Computed values

DFT (PBEsol) run on In3TlFr2Cl6 [Amm2, no. 38] (remark: doubtful: the cell and its end members may not have kept one structure) finished: excess enthalpy over a mechanical mixture of I4/mmm FrTl2Cl3 and I4/mmm FrIn2Cl3 = -7.011 meV/atom
r2SCAN meta-GGA run on FrTlInCl3 [Cmmm] (remark: doubtful: the cell and its end members may not have kept one structure) finished: excess enthalpy over a mechanical mixture of I4/mmm FrTl2Cl3 and I4/mmm FrIn2Cl3 = 0.311 meV/atom